Compound, Space group, measured, Functional, "T_c (iso. Eliashberg, r2SCAN) [K]"
Ti4GaN2, Cmcm, -, isotropic Eliashberg theory in r²SCAN, 0.0
tetragonal Nd₄SbTe₃, "I4/mmm, tetragonal", -, isotropic Eliashberg theory in r²SCAN, 0.2
tetragonal Sc₅SbTe₄, "I4/m, tetragonal", -, isotropic Eliashberg theory in r²SCAN, 1.7
inverse perovskite La₃SnN, -, -, isotropic Eliashberg theory in r²SCAN, 1.8
V6RhCu, Pm-3, -, isotropic Eliashberg theory in r²SCAN, 3.1
Nb₂SnC MAX phase, "P6₃/mmc, hexagonal", superconducting temperature 7.8 K, isotropic Eliashberg theory in r²SCAN, 1.1